Calculated properties

## WC-type NbN, (11-20) facet, 7.3 Å thin film
DFT-PBEsol results
γ<sub>surf</sub>: 3.2 J m⁻²

## zinc-blende FeN, (110) facet, 8.9 Å thin film
DFT-PBEsol results
remark: doubtful
γ<sub>surf</sub>: 1.7 J m⁻²

## MoO2 (Fd-3m), (001) surface, 4.1 Å film
DFT (r2SCAN) results
γ<sub>surf</sub>: 0.4 J m⁻²

## ordered Sn<sub>0.5</sub>Si<sub>0.5</sub>O<sub>2</sub> (#113), (100) facet, 11.3 Å thin film
rigid-ion Morse (force field) results
γ<sub>surf</sub>: 1.5 J m⁻²